First-principles data

Formula	Space group	Case	Method	Remark	ΔE_sub [eV]
RbKPtTe2	Imm2, no. 44	Cs_Rb, substituted fraction x = 1/8	r²SCAN+rVV10+SOC	doubtful: it includes the strain energy of another functional's geometry	0.00
Pt7Cu	Fm-3m, no. 225	Sb_Cu, substituted fraction x = 1/4	r²SCAN+SOC	doubtful	-0.18
HHgOF	P212121, no. 19	Zn_Hg, substituted fraction x = 1/8	rVV10	-	-2.39
WAl5	P6322	Sn substituting for Al (site 1 of 3), 1 in 30	r²SCAN	-	1.71
Cu3SbSe4	I-42m	Zr substituting for Sb, 1 in 4	r²SCAN	-	-3.17
CuGa3As2Se2	P-4m2, no. 115	S_As, substituted fraction x = 1/8	r²SCAN+D3(BJ)+SOC	doubtful: it includes the strain energy of another functional's geometry	0.41
double perovskite MgLa2GeO6	-	Hf_La, substituted fraction x = 1/8	HSE06	doubtful: it includes the strain energy of another functional's geometry	4.33
In6PAs2Sb3	P3m1, no. 156	C_P, substituted fraction x = 1/4	r²SCAN+rVV10	-	3.41
monoclinic CaGe2O5	-	Nb_Ge (6-fold site), substituted fraction x = 1/8	BLYP	doubtful: it includes the strain energy of another functional's geometry	-2.91
delafossite CuInO2	R-3m	Ca substituting for In, 1 in 7	MACE-MPA-0 (machine-learned potential)	-	-2.84
FeAl6	Cmcm, no. 63	As_Al (site 3 of 3), substituted fraction x = 1/24	PBEsol	-	0.90
Mn3Si4	I4/mmm, no. 139	Zn_Si (next to 8 Mn and 6 Si), substituted fraction x = 1/20	PBEsol	-	1.25
Ag7Al	Fm-3m, no. 225	Sn_Al, substituted fraction x = 1/4	AM05	doubtful: it includes the strain energy of another functional's geometry	0.25
Hf3Ta2Ga3	P63/mcm, no. 193	Ge_Ga, substituted fraction x = 1/12	r²SCAN+SOC	doubtful: it includes the strain energy of another functional's geometry	-0.69
InAlSe2	Cc	S substituting for Se (site 2 of 2), 1 in 16	PET-MAD-S 1.6 (machine-learned potential)	-	-0.36
Hf4Co7Si6	Im-3m, no. 229	Au_Co (6-fold site), substituted fraction x = 1/14	LDA	doubtful: it includes the strain energy of another functional's geometry	1.29
La2Cu9Mn3P7	P-6, no. 174	As_P (next to 3 Cu and 6 Mn), substituted fraction x = 1/14	PET-OMat-S (machine-learned potential)	not the ground state	0.51
IrGe4	P3121, no. 152	Ag_Ir, substituted fraction x = 1/6	r²SCAN+rVV10	-	2.69
Zn2In2S5	R3m, no. 160	Cd_Zn (site 1 of 2), substituted fraction x = 1/8	r²SCAN+D3(BJ)	-	0.38
ZrTe	P-6m2	Ta substituting for Zr, 1 in 18	SG4	doubtful: it includes the strain energy of another functional's geometry	2.23
InAl5PAs5	P3m1, no. 156	Cd_In, substituted fraction x = 1/4	PBEsol	-	0.53
ZrNb2WN4	P3m1	Hf substituting for Nb (site 1 of 2), 1 in 8	vdW-DF3-opt1	-	-1.19
In7P3As3Sb	Imm2, no. 44	Se_P (site 2 of 3), substituted fraction x = 1/6	PBEsol	-	0.01
D019 MoCo3	P63/mmc	Al substituting for Mo, 1 in 6	PBEsol	-	-0.40
TiSn3S6Se2	R-3m, no. 166	Sb_Se, substituted fraction x = 1/4	vdW-DF2	doubtful: it includes the strain energy of another functional's geometry	0.78
In3S4	I41/amd, no. 141	Ga_In (6-fold site), substituted fraction x = 1/12	PBEsol	-	0.02
La2Ir4NiGe3	P-4m2	In substituting for Ir (site 1 of 3), 1 in 12	PET-OMAD-S (machine-learned potential)	-	1.38
HfZrMoRh	F-43m, no. 216	Ni_Rh, substituted fraction x = 1/8	MACE-MPA-0 (machine-learned potential)	-	1.10
NaMoO2	P-1, no. 2	vanadium dopant on a Mo site (site 2 of 2), substituted fraction x = 1/8	HSE06	doubtful: the cell isn't fully relaxed	-0.91
Cd2HgSeTe2	C2, no. 5	Sb_Te, substituted fraction x = 1/8	LDA	doubtful: it includes the strain energy of another functional's geometry	0.94
Al4CO4	Cmc21	As substituting for C, 1 in 6	r²SCAN	-	3.33
Au2Cu	I4/mmm, no. 139	Ag_Au, substituted fraction x = 1/18	r²SCAN+SOC	doubtful: it includes the strain energy of another functional's geometry	0.03